Computed values

crystal  space group  case  functional  remark  result
CHCHCHCHC adsorbed on W(110)  -  -  optB88-vdW//rev-vdW-DF2  the same calculation in rev-vdW-DF2 missed its lab check  formation energy relative to CH4(g) and H2(g) 3.09 eV
gallium monophosphide  -  P self-interstitial (P(i)), charge 0, spin 1/2, about Cs symmetry, nucleus: P with 4 Ga at 2.33 to 2.37 Å, 4.66 Å from the atom with the most spin, mean of 2 alike  r2SCAN on HSE06 geometries  -  N↑ − N↓ in the atom's Voronoi cell 0.031 electrons
gas-phase reaction Si(NMe2)2(OH)2 → Si(NMe2)(OH)2 + NMe2  -  -  a collision-limit estimate on ωB97M-V//PBE0-D3(BJ)  not checked against measurements  log10 of an upper bound on the high-pressure rate constant in s⁻¹ at 200 °C -26.8; log10 of an upper bound on the high-pressure rate constant in s⁻¹ at 300 °C -18.7; log10 of an upper bound on the high-pressure rate constant in s⁻¹ at 400 °C -12.9
ferroelectric t-PbTiO3(001) (P4mm) between (001)-oriented platinum plates with no voltage across them  -  17 cation planes thick, ending in TiO2, fcc Pt strained to fit the film, abrupt single-domain model, with Sn in place of all the outermost cations at its top interface, at the bottom electrode  r2SCAN+rVV10  this method missed its lab check; carriers spilled into the film in r2SCAN+rVV10, so barriers and fields reflect a pinned band edge, not the interface; includes any change in the interface's bonding  ΔΦ_B for electrons (P away from electrode − P toward electrode) 0.71 eV; electron barrier change ΔΦ_n upon switching, scaled to the thick-film limit (polarization away from the electrode minus toward it) 0.66 eV; screening length λ_eff 0.032 Å
COH* → OH* + C* on Co/Si-terminated CoSi2(110)  -  -  harmonic transition-state theory on r2SCAN+rVV10//rev-vdW-DF2  the same calculation in rev-vdW-DF2 missed its lab check on barriers; the surface itself rearranges  log10 k_fwd (s⁻¹) at 200 °C -1.0; log10 k_fwd (s⁻¹) at 300 °C 1.4; log10 k_fwd (s⁻¹) at 400 °C 3.0; log₁₀(k_−1/s⁻¹), reverse step, per site with θ = 1 for each reacting adsorbate, T = 300 °C -7.0
amorphous Ta2O5 with 4.7 OH per nm²  -  reaction AcOH* → AcOH at a full inhibitor layer of acetic acid (bound by AcOH + OH* → C2H3O2* + H2O; 3.9 per nm²), 1.27 nm² cell  r2SCAN+rVV10  an unconfirmed saddle; one patch of a glass that a learned potential made; the saddle may be that of another motion; the slab has a lower form  q_Bader of the reacting Ta atom at the transition state 3.00 e; q_Bader of the reacting O atom at the transition state -1.25 e
interstitial H near the interface of amorphous HfO2 on amorphous InGaZnO4  -  1.0 Å into the amorphous InGaZnO4 from interface 1, bonded to 1 O at charge +1, bonded to 1 In + 1 Zn at charge -1, Fermi level at the VBM of amorphous InGaZnO4, against H2 molecules  HISS  one site in one model; not checked against measurements  formation energy (q = +1) -3.86 eV; formation energy (q = -1) 4.13 eV
atomic O adsorbed on Ge(100)-(2×1), with one OH and one H on each dimer, and every OH on the same side of the row  -  coverage 0.78 per nm²  ωB97M-V//r2SCAN+rVV10  not checked against measurements; a bond of the surface opens  E_slab+ads − E_slab − E_ads,free -5.54 eV; ΔE_ads relative to ½ O2(g) -2.86 eV
gold  Fm-3m  interstitial Cl (Cl(i))  PBEsol + defect scattering theory  -  residual resistivity per atomic percent in the dilute limit 7.22 μΩ cm per at.%
wurtzite GaN  P63mc  Ba on Ga's site, charge -1, no free-carrier scattering, 1e20 defects/cm³, averaged over directions  PBEsol (partly with r2SCAN force constants) + T-matrix and Boltzmann transport  the same calculation in r2SCAN missed its lab check on dopants that give free carriers; the defect's scattering is probably a little low; from a small supercell, whose images affect the defect strongly  κ_L (300 K, defect IFC perturbation only) 90.2 W/(m·K)
scission of the Si-N bond of Si(NH2)2(OH)-NHSiH3 (a Si3N4 model cluster) by OH⁻ in aqueous solution  -  3 additional explicit water molecules, 1 M etchant, associative pathway, not the lowest path found  r2SCAN-D4/SMD//B3LYP-D4  this method missed its lab check; ωB97M-V's Si-N barriers are far below those from measured etch rates  Gibbs free energy barrier at 25 °C (largest rise from the reactants or any preceding minimum) 57.2 kJ/mol
oxidative-addition channel of the gas-phase Ir(acac)(CO) + CH3CH2I reaction leading to Ir(C2H5)(acac)I(CO)  -  acac: acetylacetonate  PW6B95-D3(BJ)//ωB97X-D3(BJ)  the same calculation in ωB97M-V missed its lab check on transition metals' reaction enthalpies  ΔH_rxn at 298 K -231.3 kJ/mol
isolated system of one neutral carbon atom and one neutral potassium atom  -  spin-polarized (unrestricted), lowest state found  scalar-relativistic r2SCAN  -  twice the total spin projection (2S_z) at 0.1 Å 1; twice the total spin projection (2S_z) at 0.125 Å 1; twice the total spin projection (2S_z) at 0.15 Å 1; twice the total spin projection (2S_z) at 0.2 Å 1; twice the total spin projection (2S_z) at 0.25 Å 1; twice the total spin projection (2S_z) at 0.3 Å 1
Si–O bond cleavage by aqueous F⁻ in the low-k organosilicate cluster model Si(CH3)2F-OSiH3  -  1 M etchant, 3 more waters treated explicitly, associative channel  r2SCAN-D4/SMD//B3LYP-D4  this method missed its lab check  ΔG(separated reactants → reactant complex) at 25 °C 37.3 kJ/mol; relative Gibbs energy of TS1 (Si-F formation, 25 °C, separated reactants taken as zero) 47.6 kJ/mol; ΔG(INT) vs. separated reactants (adduct, 25 °C) 36.9 kJ/mol; ΔG of TS2 vs. separated reactants (Si–O cleavage, 25 °C) 64.9 kJ/mol; Gibbs energy ΔG of the post-reactive complex relative to the reactants at infinite separation (25 °C) 47.1 kJ/mol
zinc monoselenide  -  N-H pair (N(Se)–H(i)), charge 0, C3v symmetry, local vibrational mode: the 2nd highest of 4, a bend or wag of H across its bond to N, 2-fold degenerate  HSE06 at r2SCAN's lattice  -  ω_harm (64-site cell, 1 k-point) 846 cm^-1
H-covered InP(001)-2×2  -  reaction Mg(C5H5)2(g) + H* → MgC5H5* + C5H6(g) (exchange with a surface group; the molecule's C atom bonds to the surface group's H atom, and the rest of the molecule stays on the surface) at a surface P atom, 1 H/dimer, cell area 1.39 nm²  ωB97M-V//r2SCAN+rVV10  not checked against measurements  barrier height referenced to the adsorbed state 1.10 eV; TS energy vs. separated reactants 0.05 eV; reverse barrier from the adsorbed products 0.47 eV; overall activation energy, largest rise from any state to a later one, with desorption included 1.18 eV